Simulation summary

radium lead fluoride (RaPbF4) (P4/nmm) was studied in r²SCAN+rVV10, where its effective hole mass parallel to the ab plane equals 2.5 m_e.
Within r2SCAN, CuInTeO6 (P42nm) is found to have an effective hole mass parallel to the ab plane of 1.9 m_e and a m_h* (∥ c) of 2.3 m_e.
C5H12MnN2O9 (P-1) was studied in r²SCAN+U+rVV10, where its hole effective mass along a equals 8.9 m_e.
Within r²SCAN+rVV10, Cs4NaCuO2Se (P4/mmm) is found to have an effective hole mass parallel to the ab plane of 2.2 m_e.
Tb3CuSiSe7 (P63) was studied in r2SCAN, where its effective hole mass parallel to the ab plane equals 0.76 m_e and its m_h* (∥ c) equals 3.9 m_e.
Within r2SCAN, sodium silver fluoride (Na2Ag3F8) (P-1) is found to have an effective mass of holes in a direction inclined at 15° to [11−1] of 5.9 m_e, an effective mass of holes in a direction inclined at 24° to [1−11] of 29 m_e and an effective mass of holes in a direction inclined at 15° to [011] of 44 m_e.
BaMn2AsP (I4mm) was studied in r2SCAN, where its effective hole mass parallel to the ab plane equals 1.7 m_e and its m_h* (∥ c) equals 0.61 m_e.
Within r²SCAN+rVV10, C10H8Hg2N6S4 (C2/c) is found to have a hole eff. mass (b direction) of 4.5 m_e, a hole band mass in a direction inclined at 17° to [100] of 6.6 m_e and a m* of holes at 17° from the normal to (001) of 14 m_e.
Within r²SCAN+rVV10, AlTeBr (C2/m) is found to have a hole eff. mass (b direction) of 0.44 m_e, an effective mass of holes in a direction inclined at 22° to [101] of 1.4 m_e and an effective mass of holes in a direction inclined at 22° to [10−1] of 3.1 m_e.
Within r²SCAN+rVV10, C12H10Br3N2Sb (P-1) is found to have an effective hole mass along a direction 3 degrees from the crystallographic b axis of 4.0 m_e, a m* of holes at 9° from the normal to (001) of 8.4 m_e and a hole effective mass m_h* at 13° from the (100) normal of 39 m_e.
Within r2SCAN, Al2Se3 (Cc) is found to have a m* of holes at 11° from the c-axis of 0.60 m_e, a hole effective mass m_h* at 11° from the (100) normal of 3.7 m_e and a hole eff. mass (b direction) of 5.1 m_e.
Within r²SCAN+rVV10, Cs3Pb2CdBr9 (P-3m1) is found to have an effective hole mass parallel to the ab plane of 0.68 m_e and a m_h* (∥ c) of 0.50 m_e.
potassium yttrium copper bromide (KYCuBr5) (C2/c) was studied in r²SCAN+rVV10, where its hole eff. mass (b direction) equals 4.0 m_e, its hole effective mass along a equals 6.7 m_e and its effective mass of holes along c* equals 20 m_e.
Within r2SCAN, lithium gallium aluminum oxide (Li3GaAl2O6) (C2/m) is found to have an effective mass of holes in a direction inclined at 6° to [101] of 0.85 m_e, a hole eff. mass (b direction) of 2.4 m_e and an effective mass of holes in a direction inclined at 7° to [10−1] of 3.7 m_e.
NaSmP2S6 (P21/c) was studied in r2SCAN, where its m* of holes at 3° from the c-axis equals 1.9 m_e, its hole effective mass m_h* at 3° from the (100) normal equals 2.5 m_e and its hole eff. mass (b direction) equals 3.1 m_e.
Ba6AsSe3S2 (C2/m) was studied in r²SCAN+rVV10, where its effective mass of holes in a direction inclined at 3° to [10−1] equals 2.8 m_e, its hole eff. mass (b direction) equals 4.0 m_e and its effective mass of holes in a direction inclined at 2° to [101] equals 4.5 m_e.
Within r²SCAN+rVV10, francium copper neptunium selenide (FrCuNpSe3) (Cmcm) is found to have a hole effective mass along a of 0.73 m_e, a m_h* (∥ c) of 1.9 m_e and a hole eff. mass (b direction) of 29 m_e.
Cs3PaU2As6 (C2/m) was studied in r²SCAN+rVV10, where its hole eff. mass (b direction) equals 1.2 m_e, its hole effective mass along a equals 1.6 m_e and its effective mass of holes along c* equals 3.1 m_e.
Within r2SCAN, GdBi2O4Br (P4/mmm) is found to have an effective hole mass parallel to the ab plane of 1.1 m_e and a m_h* (∥ c) of 1.0 m_e.
Li2Co3MnO8 (C2/m) was studied in r²SCAN+U, where its hole effective mass m_h* at 9° from the (100) normal equals 2.0 m_e, its hole eff. mass (b direction) equals 2.7 m_e and its m* of holes at 9° from the c-axis equals 5.3 m_e.
Within r2SCAN, ferroelectric lithium tantalate is found to have an effective hole mass parallel to the ab plane of 2.9 m_e and a m_h* (∥ c) of 3.6 m_e.
Within r2SCAN, rubidium dysprosium holmium oxide (Rb3Dy2HoO6) (C2/m) is found to have a hole effective mass along a of 1.9 m_e, a hole eff. mass (b direction) of 2.0 m_e and an effective mass of holes along c* of 3.6 m_e.
barium aluminum ruthenium oxide (Ba5AlRu2O11) (Pnma) was studied in r2SCAN, where its hole eff. mass (b direction) equals 23 m_e.
palladium tin sulfide (PdSnS4) (C2/m) was studied in r²SCAN+rVV10, where its hole band mass in a direction inclined at 5° to [100] equals 0.32 m_e, its m* of holes at 5° from the normal to (001) equals 1.7 m_e and its hole eff. mass (b direction) equals 1.8 m_e.